With HSE06, we obtain for tetragonal RbNa2BP2 in I4/mmm a computed direct band gap of 2.60 eV. With r²SCAN+U, we obtain for tetragonal Tl7Ni2F11 in I4/mmm a total magnetic moment per atom of 0.00 μ_B/atom. With HSE06, we obtain for cubic LiFe5O8 in F-43m a HSE06 band gap of 2.44 eV. Experimentally, Li0.5Fe2.5O4 (alloy, spinel) has an optical gap of 2.4 eV (absorption edge, (111) epitaxial film on Al2O3 (0001)). Calculations on hexagonal Ra2SrMoO6 in P63mc with r2SCAN yield a total magnetic moment per atom of 0.00 μ_B/atom. With r²SCAN+U, we obtain for monoclinic WMoI2Br4 in C2/m a computed direct band gap of 2.70 eV. With r²SCAN+rVV10, we obtain for monoclinic Cu(OH)F in P21/c a current spin polarization P (maximized over direction) of 0.0 %, a maximal altermagnetic spin-splitting energy of 0.00 eV, an average altermagnetic (AM) splitting of opposite-spin bands of 0.000 eV and a stabilization energy of the best altermagnetic state over the best non-altermagnetic state of -0.6 meV per magnetic atom. Calculations on Cu2Mn2SiTe5 in C2 with r2SCAN yield a highest magnetic moment on any atom of 4.28 μB, a Js of 0.00 T and an energy change from FM to the most stable non-FM ordering of -59.2 meV per magnetic atom. With r2SCAN, we obtain for monoclinic LaMgBeH7 in Cm a formation energy from the elements of -0.34 eV/atom. Calculations on rhombohedral LiAcTeF2 in R3m with HSE06 yield a total magnetic moment per atom of 0.00 μ_B/atom. With PBE, we obtain for tetragonal Ti2Be2Al in P4/mbm a total magnetic moment per atom of 0.00 μ_B/atom. Calculations on rhombohedral NaLi2AlF6 in R3 with r2SCAN yield a formation energy from the elements of -3.44 eV/atom. Calculations on cubic YRe2 in Fd-3m with r2SCAN yield a G-modulus of 52.7 GPa and an elastic modulus of 146 GPa.